DFT results

According to DD-r2SCAN, a Ta dopant on a Si site in 4H-silicon carbide (quasi-cubic Si site, spin moment 0 μB in charge state +1 and 1 μB in charge state 0) (remark: such values missed their lab check) has a ΔE$_{rel}$ at q = +1, initial geometry q = 0 of 0.39 eV, a HR factor, q = +1, starting at the q = 0 geometry of 9.9, a ħΩ (charge +1, +1/0 configuration coordinate) of 32 meV, a ΔE$_{rel}$ at q = 0, initial geometry q = +1 of 0.34 eV, a HR factor, q = 0, starting at the q = +1 geometry of 9.2 and a ħΩ (charge 0, +1/0 configuration coordinate) of 30 meV.
At the DD-r2SCAN level, a S–H defect pair (S$_{\mathrm{Si}}$–H$_{\mathrm{i}}$) in diamond cubic silicon (N↑ − N↓ equivalent to 0 μB at q = +1 and 1 μB at q = 0) (remark: depends on the cell's size; such values missed their lab check) shows a ΔE$_{rel}$ at q = +1, initial geometry q = 0 of 0.04 eV, a HR factor, q = +1, starting at the q = 0 geometry of 1.2, a ħΩ (charge +1, +1/0 configuration coordinate) of 29 meV, a ΔE$_{rel}$ at q = 0, initial geometry q = +1 of 0.03 eV, a HR factor, q = 0, starting at the q = +1 geometry of 1.1 and a ħΩ (charge 0, +1/0 configuration coordinate) of 27 meV.